Task: estimate the optB86b-vdW result for a bilayer of GaSe-type Ga2SSe (Se-Ga-Ga-S from the bottom) on H-MoTe2 in AbA CaaC stacking (sites labeled bottom to top, uppercase for anions and lowercase for cations, strained to the same lattice parameter) (remark: not checked against measurements; sensitive to the choice of valence shells).
Answer: energy relative to AbA BccB stacking 8.49 meV per unit cell and interlayer gap Δz between the interfacial atomic planes 3.387 Å

Task: estimate the rev-vdW-DF2 result for a parallel bilayer of GaSe-type AlS on H-MoTe2 in AbA AbbA stacking (sites labeled bottom to top, uppercase for anions and lowercase for cations, strained to the same lattice parameter) (remark: not checked against measurements; sensitive to the choice of valence shells).
Answer: energy relative to AbA BccB stacking 70.16 meV per unit cell and interlayer gap Δz between the interfacial atomic planes 3.941 Å